Mo3S4 (P-1) by r²SCAN (remark: without LO-TO splitting) => highest phonon wavenumber at q = 0 (without LO–TO splitting) 427 cm^-1
KAlSiS4 (#82) by r2SCAN+rVV10 (remark: without LO-TO splitting) => highest phonon wavenumber at q = 0 (without LO–TO splitting) 518 cm^-1
TbWO4Br (#2) by r²SCAN (remark: without LO-TO splitting) => highest phonon wavenumber at q = 0 (without LO–TO splitting) 994 cm^-1
TeSeO4 (#59) by r2SCAN+rVV10 (remark: has imaginary modes; without LO-TO splitting) => highest phonon wavenumber at q = 0 (without LO–TO splitting) 824 cm^-1
CsSbF6 (cesium hexafluoroantimonate) (#148) by r²SCAN (remark: without LO-TO splitting) => highest phonon wavenumber at q = 0 (without LO–TO splitting) 636 cm^-1
NiS3O9 (Cc) by r2SCAN+U (remark: without LO-TO splitting) => highest phonon wavenumber at q = 0 (without LO–TO splitting) 1345 cm^-1
CaGeTe2 (#6) by r2SCAN+rVV10 (remark: without LO-TO splitting) => highest phonon wavenumber at q = 0 (without LO–TO splitting) 192 cm^-1
CsCuO2 (Cmcm) by r²SCAN (remark: without LO-TO splitting) => highest phonon wavenumber at q = 0 (without LO–TO splitting) 680 cm^-1
Na3BeAlSi2O8 (P21212) by r²SCAN (remark: without LO-TO splitting) => highest phonon wavenumber at q = 0 (without LO–TO splitting) 1098 cm^-1
TiNiGe (titanium nickel germanide) (#62) by r²SCAN (remark: without LO-TO splitting) => highest phonon wavenumber at q = 0 (without LO–TO splitting) 313 cm^-1
CrSiAsO (P4/nmm) by r²SCAN (remark: has imaginary modes; without LO-TO splitting) => highest phonon wavenumber at q = 0 (without LO–TO splitting) 491 cm^-1
BaCa3Si10O6N12 (#1) by r²SCAN (remark: without LO-TO splitting) => highest phonon wavenumber at q = 0 (without LO–TO splitting) 1209 cm^-1